a-SiO2 (free OH areal density 1.4 nm⁻²), one impact of a neutral 25 eV Xe atom, normal incidence, impact line 0.34 Å from an O atom 0.6 Å below the top and 1.46 Å from a Si atom 1.2 Å below the top, slab at 0 K, at peak force on the projectile by r²SCAN molecular dynamics (remark: the total energy wasn't well conserved; one trajectory, not a mean; a learned potential made the glass) → E_k(projectile) 17.22 eV